The F<sub>i</sub>-Ca<sub>Hf</sub> complex in m-hafnium oxide (M<sub>tot</sub> = 1 μ_B at q = -2, M<sub>tot</sub> = 0 μ_B at q = -3, metastable state at q = -2) was studied in r2SCAN meta-GGA (remark: one charge is never the lowest (negative U); such energies were too low in their lab check), where its vertical emission energy for recombination of a conduction band electron with the defect in charge state -2 equals 1.83 eV.